BaSrTiHfO6 [I-4], -2% biaxial strain in the (110) plane; hybrid DFT (HSE06); computed smallest direct gap 4.164 eV
tetragonal As2Ba2Mn3O2 [I-4m2, tetragonal], -1% axial strain in the [110] direction; MACE-MPA-0 (machine-learned potential); volume 20.9 Å3/atom
Pb4SSeTe2 [Pmmm]; DFT (LDA); total energy with respect to the Pmm2-ordered phase 34.65 meV atom⁻¹
hexagonal AuSn [P6_3mc, hexagonal], at the lattice parameters of SnGe; DFT-PBEsol (remark: doubtful); electronic DOS g(EF) 0.593 states/eV per atom; average vF 6.927 10⁵ m/s